Simulation summary

Al2MgSe4 (I-4) by PBEsol -> volume per atom 25.0 Å^3/atom
CoCu2NbNiTi (P-3m1), m/n superlattice, m = 2, n = 2 by BEEF-vdW -> volume per atom 13.3 Å^3/atom